DFT results

At the HSE06 level, Pb₃ZnSi₅O₁₄ [P321] shows a theoretical electronic band gap of 4.31 eV.
At the isotropic Eliashberg theory in PBEsol level, ZrIrPtCu [Pmmm] shows a superconducting T_c within the isotropic approximation to Eliashberg theory of 0.0 K.
At the r²SCAN level, CoRhGe₂ [P2₁/m] (spin polarization neglected) shows an enthalpy of formation of -0.29 eV per atom.
At the r²SCAN level, KYMn₂O₆ [P4/mmm] shows a largest atomic magnetic moment of 2.35 Bohr magnetons, a saturation magnetization of 0.00 T and a ferromagnetic stabilization energy relative to the lowest competing magnetic order of -95 meV per magnetic atom.
According to r²SCAN, Rb2NaBiF6 [Fm-3m] has a shear modulus G of 19.3 GPa and a Young's modulus of 50 GPa.
At the PBE level, GdPd2Si2 [I4/mmm] shows an enthalpy of formation of -0.94 eV per atom.
At the PBE level, RbBaNbSe₄ [P2₁/m] shows a total magnetic moment per atom of 0.00 μ_B/atom.
At the HSE06 with spin-orbit coupling level, Cs₃Sc₂Br₉ [P3̄m1] shows an E_g,dir − E_g (HSE06+SOC) of 0.11 eV and a HSE06 energy gap without minus with spin-orbit interaction of 0.12 eV.
At the r²SCAN+U level, Co₄O₃(AsO₄)₂ [P1̄] shows a largest atomic magnetic moment of 2.78 Bohr magnetons, a saturation magnetization of 0.00 T and a ferromagnetic stabilization energy relative to the lowest competing magnetic order of -226 meV per magnetic atom.
At the r²SCAN+U level, NaFe4Nb3O12 [P1] shows a total magnetic moment per atom of 0.00 μ_B/atom.
At the r²SCAN level, brownmillerite Ca₂Al₂O₅ shows a total magnetic moment per atom of 0.00 μ_B/atom.
At the r²SCAN level, Pd₂B [I4₁/amd] shows a theoretical electronic band gap of 0.00 eV.
According to HSE06, TlAuS₂ [P4/mbm] has a theoretical minimum direct band gap of 1.27 eV.
According to PBE, Cs3Cr2I3Br6 [R3m] has a V/N of 39.0 Å³/atom.
At the r²SCAN level, Ti₄CN₃ [I4/mmm] shows an enthalpy of formation of -1.73 eV per atom.
At the r²SCAN+rVV10 level, Li₂PtO₄H₄(OH)₂ [C2] shows a V/N of 6.9 Å³/atom.